| crystal | space group | system | method | remark | result |
|---|---|---|---|---|---|
| Cu2ZnSnS4 | I-42m | -1.5% uniaxial strain along [100] | PET-OMat-S (machine-learned potential) | - | strain energy Es 0.653 meV per atom; uniaxial tensile stress (negative in compression) -0.679 GPa |
| ottemannite Sn2S3 | Pnma | -1.5% biaxial strain in the (001) plane, other dimensions held | r2SCAN+rVV10 | - | strain energy Es 3.324 meV per atom; direction-averaged in-plane stress σip (positive for tension) -1.563 GPa |
| TlHfS2Cl | P21/m | +1.5% uniaxial strain along [010] | PET-OMAD-S (machine-learned potential) | - | strain energy Es 1.356 meV per atom; uniaxial tensile stress (negative in compression) 1.109 GPa |
| wurtzite BeO | - | (11-20) biaxial strain, ε = +0.75% | SCAN | - | strain energy Es 0.963 meV per atom; direction-averaged in-plane stress σip (positive for tension) 3.893 GPa |
| 1T-SnS₂ | - | +2.25% [1-100]/[0001] shear strain | PET-MAD-S 1.6+D3(BJ) (machine-learned potential) | - | strain energy Es 0.421 meV per atom; shearing stress (τ) 0.234 GPa |
| CdZn7Se2Te6 | Pmm2 | -0.8% biaxial strain in the (010) plane | r2SCAN | - | strain energy Es 1.084 meV per atom; direction-averaged in-plane stress σip (positive for tension) -0.785 GPa |
| zinc-blende CdS | F-43m, No. 216 | (111) biaxial strain, ε = +1% | PET-MAD-S 1.6 (machine-learned potential) | - | strain energy Es 1.574 meV per atom; direction-averaged in-plane stress σip (positive for tension) 0.946 GPa |
| ordered Cd₀.₅Zn₀.₅Te | Pmm2, No. 25 | (001) biaxial strain, ε = +2% | PBEsol | - | strain energy Es 3.763 meV per atom; direction-averaged in-plane stress σip (positive for tension) 0.957 GPa |
| Fe₅Ni | P4/mmm, No. 123 | uniaxial strain ∥ [001]: +3%, transverse dimensions constant | PET-OMat-S (machine-learned potential) | not the ground state | strain energy Es 8.627 meV per atom; uniaxial tensile stress (negative in compression) 8.086 GPa |
| alpha-quartz SiO2 | P3221 | +6.75% shear strain between [1-100] and [0001] | PBEsol | - | strain energy Es 10.43 meV per atom; shearing stress (τ) 3.953 GPa |
| SnSi₅ | P3m1, No. 156 | +3% biaxial strain in (0001), no Poisson relaxation | mBEEF | - | strain energy Es 24.98 meV per atom; direction-averaged in-plane stress σip (positive for tension) 5.635 GPa |
| α-Mg₂C₃ | - | +2.25% [001]/[010] shear strain | PBEsol | - | strain energy Es 0.458 meV per atom; shearing stress (τ) 0.520 GPa |
| monoclinic Ba₂BiTaO₆ | - | uniaxial strain ∥ [001]: +2%, transverse dimensions constant | PET-OMat-S (machine-learned potential) | - | strain energy Es 4.229 meV per atom; uniaxial tensile stress (negative in compression) 4.090 GPa |
| ScAl₂N₃ | I-4m2, No. 119 | under uniaxial strain of +1% in the [001] direction | WC | - | strain energy Es 0.499 meV per atom; uniaxial tensile stress (negative in compression) 1.379 GPa |
| Y3AsTe2 | P-3m1 | +1.5% biaxial strain in the (0001) plane | PET-OMat-S (machine-learned potential) | - | strain energy Es 2.403 meV per atom; direction-averaged in-plane stress σip (positive for tension) 0.964 GPa |
| Cu₂ZnSiSSe₃ | Cm, No. 8 | +1.6% biaxial strain in (001), no Poisson relaxation | LDA | - | strain energy Es 5.469 meV per atom; direction-averaged in-plane stress σip (positive for tension) 2.702 GPa |